ordered Cd0.75Zn0.25S (Cm) | GGA-PBEsol | me*: 0.13 m₀
ordered Ta0.5Nb0.5VO5 (Pm) | GGA-PBE | me*: 1.32 m₀
Ga2AlPAs2 (Cm) | r²SCAN (remark: doubtful) | me*: 0.23 m₀
GeHf2O6 (C222) | GGA-PBEsol | me*: 0.63 m₀
Na2Li2ScNbN4 (Pm) | GGA-PBEsol | me*: 0.42 m₀
gallium aluminum indium nitride (Ga3AlIn2N6) (P31m) | optB88-vdW | me*: 0.15 m₀
ordered NaAl0.5Ga0.5Si2O6 (C2) | r2SCAN+rVV10 | me*: 0.44 m₀
BiSbSTe2 (R3m), free-standing 2D crystal, 1 layer | PBE+D3 | me*: 0.10 m₀
CdI2-type SnSe2 | rev-vdW-DF2 | me*: 0.26 m₀; vs observed: electron mass 0.4 m_e (trigonal)
2H-CdI2 (P-3m1), free-standing 2D crystal, 1 layer | GGA-PBE | me*: 0.47 m₀
ordered MoS0.5SeTe0.5 (P21/m), free-standing 2D crystal, 1 layer | r²SCAN | me*: 0.55 m₀
NaBiTiSnO6 (R3) | mBJ | me*: 0.64 m₀